Computed values

| Formula | Space group | System | Method | Density of states within about 0.2 eV of the Fermi energy [states/eV per atom] |
|---|---|---|---|---|
| NbAl2 | P6422 | on the lattice of WAl2 | optB86b-vdW | 0.815 |